the study of doping limits (r2SCAN, against HSE06's band edges) predicts that ilmenite-type MgSnO3 (R-3) has a p-type doping limit above the VBM of 2.02 eV and an n-type doping limit below the conduction band minimum of 0.11 eV.
the study of doping limits (r2SCAN, against HSE06's band edges) predicts that InP (indium phosphide) has a p-type doping limit above the VBM of -0.42 eV and an n-type doping limit below the conduction band minimum of -0.95 eV.